Computed values

compound, system, method, remark, "core-level Al 2p3/2 binding energy (from the vacuum level of the adsorbate-free surface, calibrated to one measured line) [eV]"
amorphous Al2O3 with a surface fluorine density of 7.2 nm⁻², "surface Al atom (bonded to 4 O, and to F of the adsorbate; 3.0 Å below the adsorbate-free surface's top heavy atom) beside reacted HF (split into F (on Al) and H (on O)), coverage 0.90 per nm²", PBEsol ΔSCF on r2SCAN+rVV10 geometries, "its lab check passed, but had no case like this; one small patch, and a learned potential made the glass; the surface is metastable, as it has a lower form; its calibration, in a metal, may not carry over; other products may be lower", 81.59